First-principles data

Compound & Space group & Case & Method & Result \\
\hline
ordered HgGe$_{0.5}$Si$_{0.5}$P$_2$ & I$\bar{4}$, #82 & - & DFT-PBEsol & calculated smallest direct gap 0.629 eV \\
ordered Ga$_{0.625}$Al$_{0.375}$Se$_{0.625}$S$_{0.375}$ & P3m1, #156 & +0.75% strain applied along the [1$\bar{1}$00] axis & HSE06+D3 & mean atomic volume 24.1 Å^3/atom \\
WNb$_7$ & I4/mmm, #139 & - & DFT (r2SCAN) & N(E) within ~0.2 eV of E$_F$ 1.237 states/eV per atom; Voigt–Reuss–Hill shear modulus 29.62 GPa; Young's modulus E in the Hill approximation 84.44 GPa; c$_{11}$ 222.7 GPa; c$_{12}$ 195.9 GPa; c$_{13}$ 146.6 GPa \\
VGaSe$_4$ & P$\bar{1}$, #2 & - & DFT-PBEsol & E$_f$ -0.44 eV per atom \\
Ta5Cr3 & P4/mmm & - & DFT (r2SCAN) & crystal density 14.19 g/cm^3; average nearest-neighbor distance 2.661 Å; lattice parameter along the a axis 3.117 Å; length of lattice vector c 12.78 Å; first-shell ⟨d⟩ at the Ta site 2.900 Å \\
Ni$_3$CuCa$_8$ & Pm, #6 & - & DFT-PBEsol & mean atomic volume 28.0 Å^3/atom \\
ZnSnSe$_2$ & P4/mmm, #123 & - & PET-OMAD-S (machine-learned potential) & c$_{44}$ 18.18 GPa; ν (Hill average) 0.318; v$_L$ (polycrystal) 3.894 km/s; shear sound speed (polycrystalline) 2.010 km/s; Debye temperature from elastic wave velocities 237.9 K \\
Li2PbF6 & P-31m & - & mTASK & calculated bandgap 4.99 eV \\